Calculated properties

With HSE06 at r²SCAN's lattice, we obtain for the arsenic-fluorine pair (As_{Si}–Fᵢ) in diamond cubic elemental silicon (charge state 0, C_3v symmetry) a d(F–Si) at the defect (64-atom host supercell) of 1.764 angstrom.